Q: What does rev-vdW-DF2 give for a neutral C interstitial in rhombohedral graphite (C) (space group R-3m) (32-atom cell, from the pure elements)?
A: The E_form is 7.13 eV.

Task: estimate the PBE+D3(BJ) result for a neutral Sn-on-Te antisite (next to 2 Hf and 1 Sn) in HfSnSe2Te2 (space group Pm) (24-atom cell, from the pure elements).
Answer: E_form 0.42 eV

Q: What does PBE+D3(BJ) give for the point defect Bi_Te⁰ (5-fold site) in BiSb3S3Te3 (space group Cm, monoclinic) (30-atom cell, μi = μi(pure element))?
A: The E_form is 0.64 eV.

Q: What does GGA-PBEsol give for the point defect Va_Mg⁰ (site 1 of 3) in MgMnTe2 (space group P3m1, trigonal) (36-atom cell, μi = μi(pure element))?
A: The E_form is 2.59 eV.

Task: estimate the LDA result for the point defect Se_S⁰ (site 2 of 3) in Pb6S5Se (space group P-3m1, trigonal) (36-atom cell, μi = μi(pure element)).
Answer: E_form 0.23 eV

Task: estimate the PET-OMat-S+D3(BJ) (machine-learned potential) result for the point defect Va_Na⁰ (next to 4 Ag, 1 Se and 4 Te) in Na4Ag4SeSTe2 (space group I4mm, tetragonal) (24-atom cell, μi = μi(pure element)).
Answer: E_form 1.96 eV

Task: estimate the LDA result for a neutral Zn vacancy in Li4Zn4As3P (space group P-43m) (24-atom cell, from the pure elements) (remark: doubtful: it includes the strain energy of another functional's geometry).
Answer: E_form 2.05 eV

Q: What does GGA-PBE give for a neutral Be interstitial in BeSO4 (space group I-4) (30-atom cell, from the pure elements) (remark: doubtful: it includes the strain energy of another functional's geometry)?
A: The E_form is 0.11 eV.

Task: estimate the PET-OMAD-S (machine-learned potential) result for a neutral Te vacancy (next to 3 Sn) in CdSnGe2Te2 (space group R3m) (24-atom cell, from the pure elements) (remark: doubtful: it includes the strain energy of another functional's geometry).
Answer: E_form 0.74 eV

Q: What does GGA-PBE give for a neutral O vacancy (site 2 of 4) in SrCaRu2O6 (space group Amm2) (30-atom cell, from the pure elements) (remark: doubtful: it includes the strain energy of another functional's geometry)?
A: The E_form is 3.88 eV.

Task: estimate the MACE-MPA-0 (machine-learned potential) result for the point defect Se_Bi⁰ in NaBiSe2 (space group R3m, rhombohedral) (32-atom cell, μi = μi(pure element)).
Answer: E_form 1.45 eV

Q: What does GGA-PBE give for the point defect Va_Ti⁰ in MoSi2-type Ti2Zn (space group I4/mmm, tetragonal) (27-atom cell, Zn-rich growth conditions)?
A: The E_form is 1.89 eV.